DFT results

With DFT (r2SCAN), we obtain for Zr5TiN (Cm) a density of 6.193 g/cm³, a mean distance to the nearest neighbour of 2.207 Å, a lattice constant a of 5.511 Å, a lattice constant b of 9.864 Å, a lattice constant c of 5.111 Å and a β of the conventional cell of 90.88 °.

With DFT (r2SCAN), we obtain for Nb2CoPtGe2 (Pmc2_1) a density of 10.84 g/cm³, a mean distance to the nearest neighbour of 2.473 Å, a lattice constant a of 3.794 Å, a lattice constant b of 7.340 Å, a lattice constant c of 6.438 Å and a mean distance from Co to its 12 nearest neighbours of 2.742 Å.

Calculations on V12GaCoRh2 (Fm-3) with DFT (r2SCAN) yield a density of 7.457 g/cm³, a mean distance to the nearest neighbour of 2.425 Å, a lattice constant a of 9.445 Å, a mean distance from Ga to its 12 nearest neighbours of 2.669 Å and a mean distance from Co to its 12 nearest neighbours of 2.608 Å.

With hybrid DFT (HSE06), we obtain for ordered TaPtAl0.25In0.75 (P-43m) a density of 13.30 g/cm³, a mean distance to the nearest neighbour of 2.645 Å, a lattice constant a of 6.164 Å, a mean distance from Al to its 4 nearest neighbours of 2.597 Å and a mean distance from In to its 4 nearest neighbours of 2.694 Å.

Calculations on ordered Be3Cd0.5Hg0.5S4 (F-43m) with hybrid DFT (HSE06) yield a density of 3.837 g/cm³, a mean distance to the nearest neighbour of 2.193 Å, a lattice constant a of 10.26 Å, a mean distance from Hg to its 4 nearest neighbours of 2.450 Å and a mean distance from Cd to its 4 nearest neighbours of 2.437 Å.

Calculations on W2Pt6Cu3Ag (I4mm) with DFT (r2SCAN) yield a density of 17.40 g/cm³, a mean distance to the nearest neighbour of 2.682 Å, a lattice constant a of 3.943 Å, a lattice constant c of 22.55 Å, a mean distance from Cu to its 12 nearest neighbours of 2.728 Å and a mean distance from Ag to its 12 nearest neighbours of 2.790 Å.

Calculations on ordered IrSbTe0.75S0.25 (R3) with hybrid DFT (HSE06) yield a density of 10.96 g/cm³, a mean distance to the nearest neighbour of 2.602 Å, a lattice constant a of 8.907 Å, a lattice constant c of 11.05 Å, a mean distance from Te to its 4 nearest neighbours of 2.666 Å and a mean distance from S to its 4 nearest neighbours of 2.586 Å.

Calculations on HfLiAu3Hg (Cm) with DFT-PBEsol yield a density of 15.25 g/cm³, a mean distance to the nearest neighbour of 2.755 Å, a lattice constant a of 9.381 Å, a lattice constant b of 3.680 Å, a lattice constant c of 6.558 Å and a β of the conventional cell of 110.0 °.